Compound & System & Functional & Remark & Result \\
\hline
gaseous CHCl3 & name: trichloromethane & r2SCAN-D4//ωB97X-D3(BJ) & this method's mean absolute error is over its lab check's limit & vertical ionization energy 10.82 eV \\
gaseous SiClBrI & name: bromochloroiodosilyl radical & ωB97M-V//ωB97X-D3(BJ) & not checked against measurements & vertical ionization energy 8.48 eV; vertical electron affinity 2.22 eV; adiabatic electron affinity 3.22 eV; anion vertical detachment energy 3.80 eV \\
gaseous W(NtBu)2 & name: bis(tert-butylimido)tungsten & B2GP-PLYP-D3(BJ)//ωB97X-D3(BJ) & not checked against measurements; spin-contaminated & vertical ionization energy 6.70 eV; adiabatic ionization energy 6.57 eV \\
gaseous H2O2 & name: hydrogen peroxide & CCSD(T)//ωB97X-D3(BJ) & - & vertical ionization energy 11.58 eV; adiabatic ionization energy 10.59 eV \\